We ran GGA-PBEsol on BiAsS4 (I-4) (remark: doubtful) and found that its static dielectric constant is 49.6. When Mn6O (#162) (-0.75% uniaxial deformation along [11-20]) is calculated with CHGNet 0.3.0 (machine-learned potential) (remark: doubtful: it relaxed to a cell whose proportions differ from the given one's by over 8%), the energy difference ΔE with respect to the unstrained lattice is 0.247 meV atom⁻¹ and the uniaxial stress σ (positive in tension) is -1.176 GPa. When CsCl-type CsBr ((110) biaxial strain, ε = -2.4%) is calculated with evGW0@r2SCAN, the calculated lowest direct bandgap is 7.338 eV. As measured, unstrained CsBr (CsCl type, Pm-3m) has a band gap of 7.3 eV (mostly low-temperature values). We ran r2SCAN+D3(BJ) on NbMo2S3Se3 (Cm) and found that its mean distance d_avg of the 6 nearest atoms from the Nb site is 2.476 angstrom. When C4H11NO2Te (#31) is calculated with r2SCAN+D3(BJ) (remark: doubtful: it relaxed to a cell whose proportions differ from the given one's by over 8%), the electron effective mass is 0.94 m_e. We ran GAM on Ga2AlAs2P (#156) and found that its V/N is 23.1 Å3/atom. We ran PET-OMat-S (machine-learned potential) on SnPtSe4 (Imma) and found that its frequency of the lowest Γ-point optical mode (negative values denote imaginary frequencies) is 53.59 cm-1. We ran LDA on WTiS2Se2 (P-6m2) (+2.4% biaxial strain in the (0001) plane) and found that its calculated band gap is 0.00 eV. We ran r²SCAN on beta-berlinite (AlPO4) (remark: doubtful) and found that its harmonic average of the effective mass of holes over crystal directions is 2.803 m_e. We ran GGA-PBEsol on MgLi2GeSe4 (#121) and found that its V/N is 23.7 Å3/atom. When Hg2SiSe4 (I-42m) is calculated with r²SCAN, the calculated band gap is 1.07 eV. When ordered Ba2.5Sr0.5LaIn4 (#139) is calculated with MS-B86bl, the average DOS within approximately ±0.4 eV of the Fermi level is 0.687 states/eV per atom. When BiGa2AlN4 (Fmm2) is calculated with optB88-vdW (remark: doubtful: it includes the strain energy of another functional's geometry), the energy difference ΔE with respect to the I-4 ordered configuration is -6.173 meV atom⁻¹. When Si2H7NS (#9) ((001) biaxial strain, ε = +0.75%) is calculated with r2SCAN+rVV10, the lattice parameter a is 6.205 angstrom, the b-axis lattice constant is 10.59 angstrom, the cell length c is 8.357 angstrom, the D_calc is 1.372 g/cm3, the average nearest-neighbor distance ⟨dNN⟩ is 1.376 angstrom and the shortest center-to-vertex distance in the N coordination polyhedron is 1.027 angstrom. We ran MGGAC on CrNi2Al (#131) and found that its calculated band gap is 0.00 eV. When Ne (#225) is calculated with HSE03 (remark: doubtful), the harmonic average of the effective mass of holes over crystal directions is 5.632 m_e. We ran rVV10 on Pd2InTe (#187) and found that its average DOS within approximately ±0.2 eV of the Fermi level is 0.564 states/eV per atom and its avg. Fermi velocity vF is 4.753 10⁵ m/s. We ran r²SCAN on Ca3Cd2Ge4 (#12) and found that its mean distance d_avg of the 4 nearest atoms from the Cd site is 2.784 angstrom. When ordered Hg0.5Cd0.5Se0.5Te0.5 (#42) is calculated with HSE (remark: doubtful: it includes the strain energy of another functional's geometry), the energy difference ΔE with respect to the P-4m2 ordered configuration is -0.919 meV atom⁻¹. We ran SOGGA on VPd5 (#65) and found that its net magnetic moment μ is 0.08 Bohr magnetons per atom. We ran HSE on Nb2WVO8 (Cmmm) (remark: not the ground state) and found that its net magnetic moment μ is 0.08 Bohr magnetons per atom. We ran vdW-DF on Hf2Nb3MoN6 (#38) and found that its average DOS within approximately ±0.4 eV of the Fermi level is 0.354 states/eV per atom. We ran LDA on NbMnAl (P63/mmc) (on the lattice of NbMnGa) and found that its average DOS within approximately ±0.2 eV of the Fermi level is 0.793 states/eV per atom, its spin polarization P close to the Fermi level is -32.88 %, its largest atomic spin magnetic moment is 1.958 Bohr magnetons, its magnetocrystalline anisotropy energy (positive for an easy axis) is 0.027 meV atom⁻¹, its K_MCA (> 0 for an easy axis) is 0.311 MJ/m³ and its orbital magnetic moment of the most magnetic element is 0.044 Bohr magnetons. We ran HSE on BeTe (#216) ((111) biaxial strain, ε = -0.8%) and found that its calculated band gap is 2.59 eV. As measured, unstrained BeTe (F-43m) has a band gap of 2.8 eV (indirect).